Compound; Symmetry; Case; Method; Remark; Result
GaBP₂; R3m, No. 160; +0.5% biaxial strain in the (10-10) plane; DFT (PBEsol); -; "energy relative to the unstrained cell 0.561 meV/atom; mean in-plane stress, positive in tension 1.334 GPa"
In6PN4Sb; P3m1; -; MS1; -; formation energy 0.19 eV/atom
MgZnPb2Br8; C2/m; -4.5% uniaxial strain along [010]; optB88-vdW; without LO-TO splitting; highest zone-center phonon frequency 265 cm-1
Li2GeMoN4; I-4; -1% biaxial strain in the (001) plane; r2SCAN meta-GGA; -; lowest optical phonon at the zone centre (negative if imaginary) 242.2 cm⁻¹
Y₂Se₂Te; P3̄m1, No. 164; -; PBEsol on HSE06 bands + spin-orbit coupling; -; "electron mobility at 300 K (mean over directions) 66.97 cm²/(V s); electron mobility at 300 K (in the basal plane) 67.62 cm²/(V s); electron mobility at 300 K (along c) 65.67 cm²/(V s); hole mobility at 300 K (mean over directions) 104.0 cm²/(V s); hole mobility at 300 K (in the basal plane) 96.22 cm²/(V s); hole mobility at 300 K (along c) 119.7 cm²/(V s)"
GaAlB2P4; Amm2; -; r2SCAN meta-GGA; -; formation energy -0.30 eV/atom
Cu₂Sn₃; P3̄m1, No. 164; -; DFT (PBEsol); without LO-TO splitting; highest zone-center phonon frequency 167 cm-1
BiSbSTe₂; C2/m, No. 12; -; r2SCAN+rVV10; -; formation energy -0.24 eV/atom